Calculated properties

tetragonal AlCu2CaSe4 (#121) by PBE -> total magnetic moment per atom 0.00 μ_B/atom
orthorhombic NiSr2H4 (#62) by r²SCAN -> crystallographic density D_x 4.23 g/cc, energy above the lowest-energy combination of other phases 3 meV/atom, E_coh per atom 3.08 eV/atom